Calculated properties

1. phosphorus atom replacing ruthenium at the Σ3 [11̄0](112) symmetric tilt grain boundary in RuAl of CsCl type, one solute atom per 0.87 nm²: r2SCAN (remark: not checked against measurements; the host has moments that may be an artifact) E_seg,min (from a substitutional site in bulk RuAl, negative if bound) -0.93 eV
2. P occupying Ru sites at the coincidence-lattice interface of RuAl(110) against Si-terminated SiC(111) of the 3C polytype, substituting on the most open Ru site, one solute atom per 1.64 nm², matched at 13:20 surface cells, rotated by 16.1°, SiC strained by 0.8% and -1.3%: r2SCAN (remark: not checked against measurements; an idealized interface, with no sites tried inside the SiC; the host has moments that may be an artifact; the solute relaxes over 1 Å off that site) energy of the segregated solute minus that of the solute on a substitutional site in bulk RuAl -0.18 eV